crystal; space group; case; theory; remark; result
HfTaNi6; P-6m2, hexagonal; point defect V_Ni (q = 0) (site 2 of 2), 24-atom cell; r²SCAN+rVV10; -; near-Fermi-level density of states (DOS, window half-width ≈ 0.4 eV) 0.471 states/eV per atom
Sc10Ga3Sb3; P-62m, hexagonal; -; DFT-PBEsol; -; near-Fermi-level density of states (DOS, window half-width ≈ 0.4 eV) 0.803 states/eV per atom
PdAu2Zn2; R-3m, rhombohedral; point defect V_Pd (q = 0), 35-atom cell; DFT (r2SCAN); -; near-Fermi-level density of states (DOS, window half-width ≈ 0.4 eV) 0.246 states/eV per atom
Ca2Zn3GaGe4; C222, orthorhombic; point defect Hg_Zn (4-fold site), 1 in 9; DFT (r2SCAN); -; near-Fermi-level density of states (DOS, window half-width ≈ 0.4 eV) 0.201 states/eV per atom
HfCu2Al; P6_3/mmc, hexagonal; -; DFT (LDA); -; near-Fermi-level density of states (DOS, window half-width ≈ 0.4 eV) 0.373 states/eV per atom
CaRuIrSi2; I-4m2, tetragonal; point defect Si_Ru (q = 0), 25-atom cell; DFT (r2SCAN); -; near-Fermi-level density of states (DOS, window half-width ≈ 0.4 eV) 0.387 states/eV per atom
Yb2FeS4; I4_1/amd, tetragonal; point defect Al_Fe, 1 in 4; DFT-PBEsol; -; "near-Fermi-level density of states (DOS, window half-width ≈ 0.4 eV) 3.066 states/eV per atom; spin polarisation near the Fermi level 34.07 %; net magnetic moment of the simulation cell (spin only) 10.95 μB; maximum local spin moment 3.299 μB"
TiAl3-type Pd3In; I4/mmm, tetragonal; point defect Pt_Pd (site 1 of 2), 1 in 24; r²SCAN+rVV10; -; near-Fermi-level density of states (DOS, window half-width ≈ 0.4 eV) 0.493 states/eV per atom
rutile VO2; -; point defect S_O, 1 in 16; r²SCAN-L; -; "near-Fermi-level density of states (DOS, window half-width ≈ 0.4 eV) 0.325 states/eV per atom; spin polarisation near the Fermi level 94.02 %; net magnetic moment of the simulation cell (spin only) 8 μB; maximum local spin moment 1.327 μB"
L12 PtNi3; Pm-3m, cubic; vanadium incorporated on the Ni sublattice, 1 in 24; DFT (r2SCAN); doubtful; "near-Fermi-level density of states (DOS, window half-width ≈ 0.4 eV) 1.122 states/eV per atom; spin polarisation near the Fermi level -67.16 %; maximum local spin moment 0.970 μB"
TiPd6Bi; P4/mmm, tetragonal; point defect Ti_Bi (q = 0), 32-atom cell; r²SCAN+D3(BJ)-ATM; -; near-Fermi-level density of states (DOS, window half-width ≈ 0.4 eV) 0.431 states/eV per atom
Ga5N2P2Sb; Cm, monoclinic; point defect Ga_N (q = 0) (1-fold site), 30-atom cell; hybrid DFT (HSE06); doubtful: a label or description may not fit the structure that was computed; near-Fermi-level density of states (DOS, window half-width ≈ 0.4 eV) 0.114 states/eV per atom
Zr4RuN2; Cmcm, orthorhombic; -; hybrid DFT (HSE06); -; near-Fermi-level density of states (DOS, window half-width ≈ 0.4 eV) 0.355 states/eV per atom
Fe6Co2PtNi; P4mm, tetragonal; point defect Al_Fe (next to 8 Fe), 16.7% Al; DFT (r2SCAN); -; "near-Fermi-level density of states (DOS, window half-width ≈ 0.4 eV) 0.600 states/eV per atom; spin polarisation near the Fermi level -52.23 %; net magnetic moment of the simulation cell (spin only) 18.14 μB; maximum local spin moment 3.095 μB"
ZrCo3Si2; P6/mmm; -; r²SCAN+SOC; -; near-Fermi-level density of states (DOS, window half-width ≈ 0.4 eV) 0.564 states/eV per atom
PtNi2Te3SeS2; P1, triclinic; -; r²SCAN+rVV10; -; "near-Fermi-level density of states (DOS, window half-width ≈ 0.4 eV) 0.419 states/eV per atom; energy relative to the composition-weighted average of PtNi2Te3Se3 and PtNi2Te3S3 in their R3 forms 1.649 meV atom⁻¹"